compound	symmetry	system	functional	remark	result
Ni2Cr	No. 194	-	HSE06 hybrid DFT	doubtful: the cell isn't fully relaxed	wavenumber of the lowest-lying optical phonon at the Brillouin zone centre (negative if imaginary) -104.2 1/cm
Cu2SnSeTe2	Cmc21	-	DFT (PBEsol)	-	Debye temperature (elastic) 200.8 K
Zn2CdS3	No. 156	+0.8% biaxial strain parallel to (11-20)	GLLB-SC	-	calculated energy gap 2.75 eV
K2PtS2	Immm	+1% biaxial strain in the (010) plane	M06	-	calculated E_g (direct) 4.103 eV
Zn2Cd2STeSe2	No. 38	-	PET-MAD-S 1.6 (machine-learned potential)	-	ΔE_f -0.74 eV/atom
AlNb4	I4/m	on the lattice of AlW4	PET-MAD-S 1.6 (machine-learned potential)	-	wavenumber of the lowest-lying optical phonon at the Brillouin zone centre (negative if imaginary) 170.9 1/cm
TiZrS3Se	No. 8	-	HSE06+D3(BJ)	-	volume per atom 20.3 A^3/atom
ZrAgGa2	P4/mmm	+3% biaxial strain in the (001) plane, other dimensions held	HSE06 hybrid DFT	without LO-TO splitting	ω_max(Γ) 197 1/cm
AgCu2Mo	No. 123	constrained to the MoPt2Ag lattice	r2SCAN meta-GGA	-	DOS within ~0.2 eV of E_F 0.611 states/eV per atom; mean Fermi speed 4.184 10⁵ m/s; polarization-averaged intraband plasma energy 5.145 eV; ħω_p,ab 5.803 eV; directionally averaged resistivity–mean free path product 11.10 10⁻¹⁶ Ω m²; basal-plane resistivity scaling figure of merit (ρ_0λ) 9.010 10⁻¹⁶ Ω m²
CuTl2PS2	I-4m2	on the lattice of CuIn2PS2	DFT (PBEsol)	-	calculated energy gap 0.00 eV
CsRbOsO4	I-4	-	HSE06 hybrid DFT	-	bulk modulus K 14 GPa
Al3PAs2	I-4m2	+1% biaxial strain in the (001) plane	PET-MAD-S 1.6 (machine-learned potential)	-	strain energy E_s 1.499 meV per atom; mean in-plane stress (negative in compression) 1.076 GPa